Calculated properties

With r2SCAN+rVV10, we obtain for Br6PbZn2 (space group C2/c, #15) a ΔHf of -0.99 eV/atom.
Calculations on Al5MnPd4 (space group P4/mmm, #123) with r2SCAN yield a C11 of 188 GPa, a C12 of 120 GPa, a C13 of 136 GPa, a C33 of 170 GPa, a C44 of 96.3 GPa and a C66 of 93.7 GPa.
With r2SCAN, we obtain for Mg2CoB6 (space group Pbam) a L* (CIELAB colour) of 71, an a* of -1, a CIELAB b* of 2 and a CIELAB chroma of 2.
Calculations on AuPdSc (space group Cmcm, #63) with r2SCAN yield a real part ε1 of the complex permittivity for 633 nm light of -2.0 and an ε2 at 633 nm of 10.
Calculations on Bi2Sc3Se (space group C2/m, #12) with r2SCAN+rVV10 yield a Sc–Se nearest-neighbor distance of 2.80 Å and a Sc–Bi nearest-neighbor distance of 2.90 Å.
With r2SCAN, we obtain for B2O6Rb3Y (space group P-3m1, #164) a conduction-band effective mass of 0.56 m_0.
Calculations on Y2NiCu3Ga4 (space group P-4m2) with r2SCAN yield a N(EF) of 0.48 per eV per atom.
Calculations on B4O12PrSc3 (space group C2/c, #15) with r2SCAN yield an electron effective mass mn* (density of states) of 11 m_0, an effective density of states in the conduction band at room temperature of 9.3e+20 cm^-3, an energy difference between the first and second conduction bands of 0.00 eV, a mh* of 3.3 m_0, a density-of-states mass md* for holes of 3.5 m_0 and a VB effective density of states at room temperature of 1.6e+20 cm^-3.
With r2SCAN, we obtain for BaF8Na2Th (space group C2, #5) an electron effective mass at 6° from [10−1] of 0.66 m_0, an electron effective mass along b of 0.77 m_0 and an electron effective mass at 15° from [101] of 0.83 m_0.
Calculations on RbAu(IO3)4 (space group C2) with r2SCAN yield a B0 of 21 GPa.
Calculations on Ge2Ni8Zn (space group Immm, #71) with r2SCAN yield a L* (CIELAB colour) of 82, an a* of 0.00, a CIELAB b* of 10 and a CIELAB chroma of 10.
Calculations on AuBi3 (space group P2_1/m, #11) with r2SCAN+rVV10 yield a C44 of 32.3 GPa, a C55 of 14.9 GPa, a C66 of 13.7 GPa, a C15 of 0.2 GPa, a C25 of -0.2 GPa and a C35 of 1.9 GPa.
Calculations on Ta4MoIr5 (space group P4/mmm) with r2SCAN yield a bare conduction-electron plasma energy Ep of 7.19 eV, a minimum unscreened plasma energy over polarizations of 6.34 eV, a first (lowest) plasmon energy of 14.39 eV, an absorptance averaged over the solar spectrum in the opaque limit of 38 %, a visible transmittance T_vis at a film thickness of 10 nm of 17 % and an energy width ΔE of the hyperbolic window of 0.00 eV.
With r2SCAN+rVV10 shifted to the HSE06 gap, we obtain for Cl6Cs3Tl (space group P2_1/c, #14) a n∞ of 1.70, an electronic dielectric constant of 2.88, an optical constant n at 589 nm of 1.73, a birefringence Δn at long wavelengths of 0.009, a birefringence value (Δn) at λ = 589 nm of 0.009 and an Abbe number of 26.
With r2SCAN, we obtain for Er2O14STe4 (space group P-1, #2) a hole effective mass mh* at 22° to the [1−11] axis of 4.1 m_0, a hole effective mass mh* at 22° to the [110] axis of 6.5 m_0 and a hole effective mass mh* at 21° to the [011] axis of 11 m_0.
With r2SCAN+rVV10, we obtain for C5H5NICl (space group P2_1/m, #11) a H–N nearest-neighbor distance of 1.05 Å, a C–H nearest-neighbor distance of 1.08 Å, a C–N nearest-neighbor distance of 1.34 Å, a C–Cl nearest-neighbor distance of 1.71 Å and a H–I nearest-neighbor distance of 2.37 Å.
With r2SCAN shifted to the HSE06 gap, we obtain for K2O6PuY (space group Fm-3m, #225) a direct absorption onset at α = 10 μm⁻¹ of 3.21 eV, an absorption coefficient at 589 nm from direct transitions of 0.00 per μm and a limiting efficiency of a 0.5-micrometre-thick solar cell based on the direct absorption spectrum of 2.8 %.
Calculations on ZrVSi (space group P4/nmm) with r2SCAN (remark: metallic, and in good metals electrons carry most of the heat) yield a carrier thermal conductivity at room temperature according to the Wiedemann–Franz law of 41 W/m·K, a K/G of 1.98, a longitudinal wave speed cL of 6.70 km/s, a shear sound velocity of 3.68 km/s, an average sound velocity of 4.10 km/s, a Debye temperature θD of 481 K and a minimum lattice thermal conductivity κ_min of 1.2 W/m·K.
With r2SCAN, we obtain for Fe2Ni9Sn (space group P4/mmm, #123) a 3d-projected electron count per Fe site in the occupied bands of 6.5, an iron 3d band centre (filled states only, Fermi level at zero) of -3.81 eV, a 3d-projected electron count per Ni site in the occupied bands of 8.8, a nickel 3d band centre (filled states only, Fermi level at zero) of -2.31 eV, a 5s-projected electron count per Sn site in the occupied bands of 1.5 and a tin 5s band centre (filled states only, Fermi level at zero) of -8.78 eV.
With r2SCAN, we obtain for Ge3Ir2Mg2 (space group C2/m, #12) a ⟨q_Bader⟩(Mg) of 1.61 e, a ⟨q_Bader⟩(Ir) of -1.75 e and a ⟨q_Bader⟩(Ge) of 0.09 e.
With r2SCAN, we obtain for V2ZnC (space group P63/mmc) a L* (CIELAB colour) of 78, an a* of -4, a CIELAB b* of 3 and a CIELAB chroma of 5.
With r2SCAN, we obtain for GeSb2Sc6Se3 (space group C2/m, #12) a N(EF) of 0.35 per eV per atom.
With r2SCAN, we obtain for Bi2In8Zn (space group Immm, #71) an energy width ΔE of the hyperbolic window of 0.00 eV and an interband ε2 averaged over 800–2500 nm of 90.
With r2SCAN+rVV10 shifted to the HSE06 gap, we obtain for C4H12N18O4Zn (space group P21/c) a n(589 nm) at 18° from c of 1.50, a real part of the refractive index at 589 nm with the electric field 36° off the a axis of 1.86 and a refractive index at 589 nm for light polarized along b of 1.90.